{"compound": "La-substituted Pbca Hf0.5Zr0.5O2 (antipolar orthorhombic), La/(all cations) = 6.25%, compensating O vacancy site fraction = 1.56%", "system": "clamped to the polar phase's (111) plane at 0% biaxial strain, in its own lowest orientation, one quasi-random Hf15Zr15La2O63 cell", "method": "LDA", "remark": "not checked against measurements", "min(apc, bpc, cpc) [Å]": 4.999, "intermediate pseudocubic lattice parameter [Å]": 5.054, "longest pseudocubic lattice parameter [Å]": 5.220}